Simulation summary

Within r²SCAN on r²SCAN+rVV10 geometries, the reaction Hf-N + H2 → Hf-H + H-N of one molecule with one Hf-N bond in amorphous-phase Hf2Si2O5N2 (scissile bond 2.01 Å, one site picked for a low-lying TS, Hf reaction center bound to 3 O and 2 N, departing N bound to 4 Hf at 96°, 103° and 151° from the scissile bond) (remark: not checked against measurements; a learned potential made the glass; the search is unsure in glasses with a metal) is found to have a pre-reaction complex (PRC) formation energy from the free gas molecule and the empty glass host of 0.20 eV.
The reaction Se-Se + HCl → Se-Cl + H-Se of one molecule with one Se-Se bond in amorphous As2Se3 (at one 2.33 Å bond picked as typical, with the attacked Se bonded to 1 Se and 1 As, and the leaving Se to 1 Se and 1 As at an angle of 108° to the bond) was studied in r²SCAN on r²SCAN+rVV10 geometries (remark: not checked against measurements; a learned potential made the glass), where its pre-reaction complex (PRC) formation energy from the free gas molecule and the empty glass host equals -0.02 eV.
The reaction Si-O + H2S → Si-SH + H-O of one molecule with one Si-O bond in amorphous Si2N2O (at one 1.61 Å bond picked as typical, with the attacked Si bonded to 1 O and 3 N, and the leaving O to 2 Si at an angle of 163° to the bond) was studied in r²SCAN+rVV10 (remark: not checked against measurements; a learned potential made the glass; other bonds change too), where its pre-reaction complex (PRC) formation energy from the free gas molecule and the empty glass host equals 0.82 eV.
Within rev-vdW-DF2 on r²SCAN+rVV10 geometries, the reaction Zn-O + H2O → Zn-OH + H-O of one molecule with one Zn-O bond in amorphous ZnSnO3 (at one 2.01 Å bond picked for a low transition state, with the attacked Zn bonded to 4 O, and the leaving O to 2 Sn and 1 Zn at angles of 98° and 132° to the bond) (remark: not checked against measurements; a learned potential made the glass; other bonds change too; the search is unsure in glasses with a metal; includes a lasting rearrangement of the glass) is found to have a pre-reaction complex (PRC) formation energy from the free gas molecule and the empty glass host of -0.13 eV.
Within PBE0-D3(BJ) on r²SCAN+rVV10 geometries, the reaction La-O + H2 → La-H + H-O of one molecule with one La-O bond in amorphous-phase La2Si2O7 (at a representative 2.64 Å La–O bond, with the attacked La coordinated by 8 O, and the leaving O by 1 Si and 3 La at 94°, 98° and 113° to that bond) (remark: not checked against measurements; a learned potential made the glass; the search is unsure in glasses with a metal) is found to have a pre-reaction complex (PRC) formation energy from the free gas molecule and the empty glass host of 0.00 eV.
Within r²SCAN+rVV10, the reaction W-O + H2O → W-OH + H-O of one molecule with one W-O bond in amorphous-phase WO3 (single 1.76 Å bond picked for low TS energy, attacked W 5-fold coordinated by O, leaving O 2-fold coordinated by W, bond angle at that O 126°) (remark: not checked against measurements; a learned potential made the glass; other bonds change too; its cells are open ones, with large voids; the search is unsure in glasses with a metal) is found to have a pre-reaction complex (PRC) formation energy from the free gas molecule and the empty glass host of -0.79 eV.
The reaction Ge-Ge + HF → Ge-F + H-Ge of one molecule with one Ge-Ge bond in amorphous-phase GeSe (for one 2.53 Å bond taken as typical, between an attacked Ge with 2 Se and 2 Ge nearest neighbours and a leaving Ge with 2 Se and 2 Ge at 95°, 108° and 139° to the bond) was studied in r²SCAN on r²SCAN+rVV10 geometries (remark: not checked against measurements; a learned potential made the glass), where its pre-reaction complex (PRC) formation energy from the free gas molecule and the empty glass host equals -0.12 eV.
The reaction Si-CH3 + HBr → Si-Br + CH4 of one molecule with one Si-CH3 bond in porous organosilicate glass (SiCOH) with a CH3:Si ratio of 2:3 (Si27C18O45H54 model) (site selected for a low-lying product state, Si–C distance 1.84 Å, first shell of 3 O and 1 C for the attacked Si, 3 H and 1 Si for the leaving C, Si–C–neighbor angles 110°, 111°, 111°) was studied in rev-vdW-DF2 on r²SCAN+rVV10 geometries (remark: not checked against measurements; the glass is a bond-switching model), where its pre-reaction complex (PRC) formation energy from the free gas molecule and the empty glass host equals -0.22 eV.
Within r²SCAN on r²SCAN+rVV10 geometries, the reaction Hf-O + H2S → Hf-SH + H-O of one molecule with one Hf-O bond in amorphous-phase HfO2 (single site chosen for a low-energy TS and product: bond length 2.08 Å, Hf under attack bound to 6 O, departing O bound to 3 Hf with angles of 106° and 147° to that bond) (remark: not checked against measurements; a learned potential made the glass; other bonds change too; the search is unsure in glasses with a metal) is found to have a pre-reaction complex (PRC) formation energy from the free gas molecule and the empty glass host of 0.82 eV.
Within rev-vdW-DF2 on r²SCAN+rVV10 geometries, the reaction Al-N + H2 → Al-H + H-N of one molecule with one Al-N bond in amorphous-phase Al3O3N (for cleavage of one typical Al–N bond of length 1.97 Å, Al center bound to 3 O and 2 N, departing N bound to 4 Al, angles at N of 88°, 98° and 124° to the bond) (remark: not checked against measurements; a learned potential made the glass; other bonds change too; the search is unsure in glasses with a metal) is found to have a pre-reaction complex (PRC) formation energy from the free gas molecule and the empty glass host of 0.94 eV.
Within rev-vdW-DF2 on r²SCAN+rVV10 geometries, the reaction Ca-O + H2 → Ca-H + H-O of one molecule with one Ca-O bond in amorphous-phase CaMgSi2O6 (at one 2.45 Å bond picked for a low product, with the attacked Ca bonded to 5 O, and the leaving O to 1 Si, 1 Mg and 1 Ca at angles of 98° and 137° to the bond) (remark: not checked against measurements; a learned potential made the glass; other bonds change too; the search is unsure in glasses with a metal) is found to have a pre-reaction complex (PRC) formation energy from the free gas molecule and the empty glass host of 0.34 eV.
Within rev-vdW-DF2 on r²SCAN+rVV10 geometries, the reaction Si-H + HCl → Si-Cl + H2 of one molecule with one Si-H bond in Si52N56H16 model of Si-rich a-SiN:H with 13% hydrogen content (scissile bond 1.48 Å, one site picked for a low-lying TS, Si reaction center bound to 1 H and 3 N, departing H bound to 1 Si) (remark: not checked against measurements; the glass is a bond-switching model) is found to have a pre-reaction complex (PRC) formation energy from the free gas molecule and the empty glass host of -0.34 eV.
The reaction Ge-O + HBr → Ge-Br + H-O of one molecule with one Ge-O bond in amorphous-phase GeO2 (single 1.74 Å bond picked for low TS energy, attacked Ge 4-fold coordinated by O, leaving O 2-fold coordinated by Ge, bond angle at that O 131°) was studied in PBE0-D3(BJ) on r²SCAN+rVV10 geometries (remark: not checked against measurements; a learned potential made the glass), where its pre-reaction complex (PRC) formation energy from the free gas molecule and the empty glass host equals -0.16 eV.
Within PBE0-D3(BJ) on r²SCAN+rVV10 geometries, the reaction Si-O + HBr → Si-Br + H-O of one molecule with one Si-O bond in standard-density a-SiO2 network prepared by the bond-switch technique (single typical site: bond length 1.6 Å, Si under attack with 4 O neighbors, departing O with 2 Si neighbors and a bond angle of 155°) (remark: not checked against measurements; the glass is a bond-switching model) is found to have a pre-reaction complex (PRC) formation energy from the free gas molecule and the empty glass host of 0.45 eV.
The reaction Si-C + CH3OH → Si-OCH3 + H-C of one molecule with one Si-C bond in amorphous SiBCN with 8 at.% H (Si28B24N54C8H10 model) (one bond picked for low TS energy, r = 1.82 Å, attacked Si coordination: 3 N + 1 C, leaving C coordination: 1 B + 2 Si (106°, 133° to the bond)) was studied in rev-vdW-DF2 on r²SCAN+rVV10 geometries (remark: not checked against measurements; the glass is a bond-switching model; other bonds change too; this glass's gap and easiest reactions may be those of defects; counted from a lower form of the glass), where its pre-reaction complex (PRC) formation energy from the free gas molecule and the empty glass host equals -0.73 eV.
The reaction Si-O + NH3 → Si-NH2 + H-O of one molecule with one Si-O bond in borosilicate glass with four B to 15 Si (modelled as Si30B8O72) (at one 1.61 Å bond picked as typical, with the attacked Si bonded to 4 O, and the leaving O to 2 Si at an angle of 148° to the bond) was studied in PBE0-D3(BJ) on r²SCAN+rVV10 geometries (remark: not checked against measurements; the glass is a bond-switching model), where its pre-reaction complex (PRC) formation energy from the free gas molecule and the empty glass host equals -0.42 eV.